Compound  Symmetry  System  Theory  Remark  Substitution energy [eV]
InPd5Ge  P4/mmm  copper substituting for palladium (12-fold site), 1 out of 20  DFT (PBEsol)  -  0.31
aluminum monoselenide  P6_3mc  bromine substituting for selenium (site 4 of 4), 1 out of 24  r²SCAN+D3(BJ)  -  1.29
Zn4NiSc  Pmma  lanthanum substituting for scandium, 1 out of 4  DFT (PBEsol)  -  0.24
Ni5Pt4Fe4  P-1  gallium substituting for nickel (next to 4 Fe and 8 Ni), 1 out of 10  hybrid DFT (HSE06)  doubtful: it includes the strain energy of another functional's geometry  0.48
chalcopyrite ZnGeAs2  I-42d  Sn substituting for Ge, 1 in 8  N12  -  0.04
Cu2Au3Ge  P4/mmm  lead substituting for germanium, 1 out of 4  r²SCAN-L  doubtful: it includes the strain energy of another functional's geometry  -0.30
PtNi3Si2  P4mm  Al substituting for Si (next to 5 Ni and 4 Pt), 1 in 8  DFT (r2SCAN)  -  -0.14
GaCa2GeAs  P2_1/m  antimony substituting for germanium, 1 out of 6  DFT (PBEsol)  doubtful: it relaxed to a cell whose proportions differ from the given one's by over 8%  -0.43
Cu3PS4  Pmn21  Te substituting for Cu (site 1 of 2), 1 in 12  mBEEF  doubtful: it includes the strain energy of another functional's geometry  3.00
CuAu-type IrNb  -  manganese substituting for niobium, 1 out of 16  MACE-MPA-0 (machine-learned potential)  -  0.40
cubic strontium titanate  Pm-3m  molybdenum substituting for titanium, 1 out of 8  DFT (PBEsol)  -  3.85
InAgGeS4  I-4  chlorine substituting for sulfur, 1 out of 20  DFT (LDA)  doubtful: it includes the strain energy of another functional's geometry  0.47
Mg3In  P63/mmc  Pb substituting for In, 1 in 12  DFT (r2SCAN)  doubtful  0.15
RhAcH6  R-3m  titanium substituting for rhodium, 1 out of 4  hybrid DFT (HSE06)  -  2.33
HgCd2MgS4  I-42m  arsenic substituting for sulfur, 1 out of 16  DFT (PBEsol)  doubtful  2.33
MoTiHf2N2  Amm2  oxygen substituting for nitrogen (next to 4 Hf, 1 Mo and 1 Ti), 1 out of 8  mBEEF  doubtful: it includes the strain energy of another functional's geometry  -1.15